GGA-PBEsol predicts that the (010) surface of monoclinic ordered AlP0.8As0.2 in Cm, monoclinic (5.8 Å film) has a surface energy of 1.0 J/m^2.